Simulation summary

With GGA-PBE, we obtain for a Sn-on-Sb substitution in rhombohedral GST124 (R3̄m) (1/8 substitution) (remark: doubtful: it includes the strain energy of another functional's geometry) a substitution energy of -0.38 eV.
With GGA-PBEsol, we obtain for an O-on-N substitution in trigonal Ti₄BNS₂ (P3̄m1) (1/4 substitution) a substitution energy of -0.89 eV.
Calculations on Mn substituting for Ir in IrAl3 (Pm-3m) (1 in 8) with MACE-MPA-0 (machine-learned potential) yield a substitution energy of 1.38 eV.
With GGA-PBEsol, we obtain for a Zn-on-In substitution in monoclinic ordered Sc₀.₆In₀.₄N (C2/m) (1/6 substitution) a substitution energy of 1.03 eV.
With GGA-PBEsol, we obtain for a Ga-on-Si substitution (site 2 of 3) in monoclinic ordered PtGe₀.₂₅Si₀.₇₅ (Pm) (1/12 substitution) a substitution energy of -0.30 eV.
With PBEsol+D3, we obtain for Sb substituting for Zn in defect chalcopyrite ZnGa2S4 (I-4) (1 in 5) (remark: doubtful: it includes the strain energy of another functional's geometry) a substitution energy of 3.73 eV.
With optB88-vdW, we obtain for a P-on-Te substitution (site 1 of 6) in triclinic Bi₃SbTe₆ (P1) (1/18 substitution) (remark: doubtful: it includes the strain energy of another functional's geometry) a substitution energy of 1.27 eV.
With GGA-PBEsol, we obtain for a Ge-on-As substitution (3-fold site) in rhombohedral AlB₃P₂As₂ (R3m) (1/8 substitution) (remark: doubtful: it includes the strain energy of another functional's geometry) a substitution energy of 0.51 eV.
Calculations on Zn substituting for In in CuPt-ordered InGaAs2 (R3m) (1 in 7) with revPBE (remark: doubtful: it includes the strain energy of another functional's geometry) yield a substitution energy of 0.66 eV.
Calculations on a Cd-on-Bi substitution (site 2 of 2) in a sheet of GeBi₂Te₄ (1/8 substitution) with GGA-PBEsol yield a substitution energy of 0.11 eV.
Calculations on a Bi-on-Si substitution (next to 5 Ge and 5 W) in monoclinic WGeSi (Cm) (1/12 substitution) with PET-OMat-S (machine-learned potential) yield a substitution energy of 3.35 eV.
Calculations on a Sb-on-Si substitution (next to 4 Co and 6 Ni) in orthorhombic CoNi₃Si₂ (Pmc2₁) (1/8 substitution) with r²SCAN yield a substitution energy of 2.20 eV.
With MACE-MPA-0 (machine-learned potential), we obtain for a Zn-on-Ga substitution (6-fold site) in inverse spinel magnesium gallate (Imma) (1/8 substitution) a substitution energy of 2.21 eV.
With r²SCAN+D3(BJ), we obtain for a Te-on-P substitution (next to 1 Mo, 4 Ta and 1 W) in orthorhombic ordered TaW₀.₅Mo₀.₅P₂ (Amm2) (1/12 substitution) (remark: doubtful: it includes the strain energy of another functional's geometry) a substitution energy of 3.23 eV.
Calculations on an As-on-Si substitution (site 2 of 5) in trigonal Ge₇Si₅ (P3m1) (1/15 substitution) with GGA-PBE yield a substitution energy of 0.49 eV.
Calculations on a Pb-on-Bi substitution (site 1 of 2) in rhombohedral Bi₃Se₄ (R3̄m) (1/12 substitution) with PET-OMat-S (machine-learned potential) (remark: doubtful: it includes the strain energy of another functional's geometry) yield a substitution energy of -1.00 eV.
Calculations on a Fe-on-Mo substitution in molybdenite (molybdenum disulfide) (P6₃/mmc) (biaxial ε_∥ = +0.75% on (0001), doping level 1/8) with GGA-PBE (remark: doubtful: it includes the strain energy of another functional's geometry) yield a substitution energy of 2.89 eV.
With SevenNet-0 (machine-learned potential), we obtain for a Hf-on-Sc substitution in tetragonal Sc₂PCl₃ (P4/mmm) (1/8 substitution) a substitution energy of 1.17 eV.
With r²SCAN, we obtain for a Zn-on-Al substitution in cubic ordered AlAs₀.₇₅P₀.₂₅ (P4̄3m) (1/16 substitution) a substitution energy of 1.47 eV.
Calculations on a Ru-on-Co substitution in cubic TiNbCo₄ (F4̄3m) (1/16 substitution) with GGA-PBE yield a substitution energy of 0.19 eV.
With LDA, we obtain for an In-on-Si substitution in tetragonal ordered Ge₀.₇₅Si₀.₂₅ (P4̄m2) (1/16 substitution) (remark: doubtful: it includes the strain energy of another functional's geometry) a substitution energy of 0.57 eV.
Calculations on As substituting for Te in Sn2S2SeTe (P3m1) (1 in 4) with LDA (remark: doubtful: it includes the strain energy of another functional's geometry) yield a substitution energy of 0.60 eV.
Calculations on a Ta-on-W substitution in tetragonal tungsten disilicide (I4/mmm) (biaxial ε_∥ = -3.6% on (001), doping level 1/9) with WC (remark: doubtful: it includes the strain energy of another functional's geometry) yield a substitution energy of -0.07 eV.
With SevenNet-l3i5 (machine-learned potential), we obtain for a Se-on-N substitution (site 2 of 2) in beta-silicon nitride (P6₃/m) (1/16 substitution) a substitution energy of 5.21 eV.